Simulation summary

[rev-vdW-DF2//r2SCAN+rVV10] clean Ge(001)-2x1, Si top layer, reaction Si2H6(g) → SiH3* + SiH3* (dissociative adsorption; the two halves go to the two atoms of one dimer) at whichever two nearby dimer atoms give the lowest path (bare Si and bare Si), 2.56 nm² surface cell (remark: not checked against measurements): E_ads before reaction (negative = bound) = -0.54 eV, reaction energy with the separated reactants as the zero of energy, to the product = -2.30 eV
[HSE06-D3(BJ)//r2SCAN+rVV10] Si(100)-(2×1), with one Cl on each dimer atom, etch step (*Si)2(*SiCl)Si• + IF5(g) → (*Si)2(*SiCl)SiF + IF4(g) (the dangling bond taking F from IF5), 1.18 nm² cell (remark: not checked against measurements): E_ads before reaction (negative = bound) = -0.30 eV, net reaction energy including product desorption, relative to the separated reactants = -1.72 eV
[ωB97M-V//r2SCAN+rVV10] α-cristobalite SiO2(101) with 4.9 single silanols per nm², reaction O-HfCl3* + H2O2 → O-HfCl2(OOH)* + HCl (co-reactant's ligand exchange; following O-H* + HfCl4 → O-HfCl3* + HCl; the grafted Hf is bonded to one O and one OH of the surface), 1.63 nm² cell (remark: not checked against measurements): E_ads before reaction (negative = bound) = -0.95 eV, overall reaction energy, from separated reactants to separated products = 0.05 eV, energy of reaction from isolated reactants to isolated products, at the best site identified = -0.02 eV, ΔE_rxn from the separated reactants to the adsorbed products, prior to desorption = 0.04 eV, product desorption energy = 0.01 eV